According to r²SCAN+rVV10, NaPO2F2 (C2/c, No. 15) has an elastic shear modulus of 9 GPa and a Young's modulus (Y) of 22 GPa.
At the r2SCAN level, Ni3H4 (Pm-3m, No. 221) shows a cell volume per atom of 6.4 Å³/atom.
According to r²SCAN+U, Hf7Ti2O9 (P-62m) (remark: the magnetic order is undecided) has a largest local moment of 0.22 Bohr magnetons, a magnetization of 0.00 T, a magnitude of the spin polarization at the Fermi level of 0.00 % and a min(E_non-FM) − EFM of -1 meV per magnetic atom.
According to r2SCAN, ZnMnGa4S8 (P-4, No. 81) (remark: the magnetic order is undecided) has a largest local moment of 4.18 Bohr magnetons, a magnetization of 0.00 T and a min(E_non-FM) − EFM of -7 meV per magnetic atom.
Experiment gives SeO2 (P42/mbc) a size of the birefringence of 0.03 (at 589 nm) and a refractive index of 1.76 (at 589 nm). At the HSE06, on the structure from r²SCAN+rVV10, of the electrons alone, at long wavelengths level, SeO2 (P4_12_12, No. 92) shows a birefringence Δn calculated with HSE06 of 0.111 and a n (HSE06) of 2.108.
According to r2SCAN, CsZnBi2 (I4/mmm, No. 139) has a ρ of 6.79 g/cm^3, a decomposition energy ΔEd (compound minus competing phases) of 42 meV per atom, an atomization energy per atom of 1.93 eV atom⁻¹ and a Fermi-level density of states of 0.34 per eV per atom.
According to Boltzmann equation in the hybrid HSE06, Pt2VO6 (C2/m, No. 12) (temperature: 300) has a mode-averaged phonon linewidth normalized by frequency at 300 K with the HSE06 hybrid functional of 0.8 % and a wave-like tunneling fraction of κL at 300 K from the Boltzmann transport equation with HSE06 of 0.42 %.
At the isotropic Eliashberg theory in r²SCAN level, Zr2Nb2C3O (R-3m, No. 166) shows a superconducting critical temperature Tc (isotropic Migdal–Eliashberg, r2SCAN) of 9.9 K.
At the r2SCAN level, the (11-20) surface of Cu15Zn8GeS24 (P3m1) shows a workfunction of 5.79 eV.
According to r2SCAN, AcOF (F-43m, No. 216) has a bulk modulus B of 115 GPa.
At the r²SCAN+rVV10 level, Li5Te4I (I4/mmm, No. 139) shows a formation energy of -0.71 eV atom⁻¹.
According to HSE06+D3, Li5Mg2Bi2Sb (R3m, No. 160) has a formation energy of -0.60 eV atom⁻¹.
At the HSE06 level, MgOsSe4 (Pna2_1, No. 33) shows a calculated bandgap of 0.80 eV.
According to HSE06, CsRb2Ag2GaS4 (P2_1/c, No. 14) has a calculated smallest direct band-gap energy Eg,dir of 3.23 eV.
At the r2SCAN level, CaY3Te4 (Pm-3m, No. 221) shows a smallest eigenvalue of the plasma frequency tensor of 4.99 eV, a principal plasma energy ratio ħω_p,mid/ħω_p,max of 1, a total solar absorptance of a smooth, flat surface of 49 %, a light transmittance τv of a layer of thickness 200 nm under daylight illumination of 13 %, a −Re(ε)/Im(ε) at a wavelength of 555 nm of 0.00 and a reflectance at 555 nm of 5 %.
According to HSE06 with spin-orbit coupling where it matters, over all directions, Cd2ZnO3 (Imm2, No. 44) has an effective mass of electrons of 0.19 m_0.
At the r²SCAN+rVV10 level, CuBe2AlTe4(101) surface (I-42m, No. 121) shows an E_surf of 0.64 J m⁻².
According to r²SCAN+rVV10, YPdGeSi(131) surface (Cmcm, No. 63) has an E_surf of 1.18 J m⁻².
At the r²SCAN+rVV10 level, Cs3VTe4 (Pnma, No. 62) shows an elastic shear modulus of 5 GPa and a Young's modulus (Y) of 14 GPa.
In the lab, WSi2 (I4/mmm) shows a bulk modulus of 222 GPa. According to r2SCAN, WSi2 (Fddd, No. 70) has a bulk modulus B of 236 GPa.
At the r2SCAN level, Li2CaSe2 (P-3m1, No. 164) shows a r2SCAN high-frequency relative permittivity of 4.54.
According to anisotropic Eliashberg theory in r²SCAN, Sc7S8 (Fm-3m, No. 225) (spin-orbit: if heavy) has a Tc (anisotropic Eliashberg, r2SCAN, any SOC correction included) of 0.7 K.
According to r²SCAN+rVV10, Tl2PdAs4Se8 (P-1, No. 2) has a calculated bandgap of 0.90 eV.
At the r2SCAN level, CoAl5(BO3)6 (P-1) shows a ρ of 3.83 g/cm^3, a decomposition energy ΔEd (compound minus competing phases) of 14 meV per atom and an atomization energy per atom of 6.47 eV atom⁻¹.
At the HSE06 level, Bi12Ir15Sb5S16 (R3, No. 146) shows a calculated bandgap of 0.92 eV.
At the r²SCAN+U level, CoSnTa2O8 (Cmmm, No. 65) shows a largest local moment of 2.62 Bohr magnetons, a magnetization of 0.00 T and a min(E_non-FM) − EFM of -4 meV per magnetic atom.
According to r²SCAN with independent particles and HSE06's gap, CdSn2GeSe4 (R3m, No. 160) (gap: HSE06, wavelength: 589, thickness: 500) has a variation of the optical absorption onset with polarisation of 0.03 eV, an absorption coefficient at 589 nm of 29.93 per μm, a theoretical maximum solar cell efficiency for a film 500 nm thick of 26.2 % and a high-frequency dielectric constant ε∞ in the independent-particle approximation of 15.03.
When LiAlO2 (phase not stated) is measured, the refractive index is 1.606 (at 589 nm, along c). At the HSE06, on the structure from r²SCAN, of the electrons alone, at long wavelengths level, LiAlO2 (I41/amd) shows a n (HSE06) of 1.728 and a birefringence Δn calculated with HSE06 of 0.008.
At the Meep, on r²SCAN with the gap of HSE06 level, CaAl2C2 (P-3m1, No. 164) (gap: HSE06) shows a reticle-induced offset in best focus between two pitches of 12.0 nm and a dense-line contrast of the mask of 99.7 %.
At the r2SCAN level, the (001) surface of AcTiO3 (Pnma) shows an E_surf of 1.15 J m⁻².
According to Boltzmann equation in PET-MAD, on a structure that the potential relaxed and DFT didn't, Zn2GeTe4 (I-4) (temperature: 300) has a ratio of coherences' conductivity κC to total lattice thermal conductivity at 300 K (Boltzmann equation, machine-learned force field) of 0.76 %, a fractional four-phonon scattering rate Γ4/Γ_tot of heat-carrying phonons at 300 K from the Boltzmann transport equation (BTE) using an ML interatomic potential of 7.1 %, a phonon mean free path at 50% cumulative lattice thermal conductivity at 300 K (BTE, machine-learning potential) of 86.6 nm, a MLIP lattice thermal conductivity in the a direction at 300 K from the phonon BTE of 6.21 W/mK, a BTE-calculated LTC along the b axis at 300 K using a machine-learning force field (MLFF) of 6.21 W/mK and a c-axis lattice thermal conductivity at 300 K from the Boltzmann transport equation with a machine-learned potential of 5.01 W/mK.
According to HSEsol, KInGaAlS4 (C2/c, No. 15) has a cell volume per atom of 24.3 Å³/atom.